compound  space group  method  cell volume per atom [Å^3/atom]
In5NP4  R3m  GFN1-xTB (tight binding)  24.8